According to r2SCAN+rVV10, MeNH2 adsorbed on bare cubic TaN(100), distorted (molecularly adsorbed at 0.65 per nm²) (remark: the thin slab distorts; the surface is metastable, as it has a lower form) has a shortest bond from adsorbate N to surface Ta of 2.29 Å, a largest Δd(C-N) on adsorption of 0.015 Å, a largest Δd(C-H) on adsorption of -0.007 Å and a largest Δd(N-H) on adsorption of 0.007 Å.
At the vdW-DF2 level, NH(CH3)2 adsorbed on clean Ta(110) (molecularly adsorbed at 0.81 per nm²) shows a shortest bond from adsorbate N to surface Ta of 2.44 Å.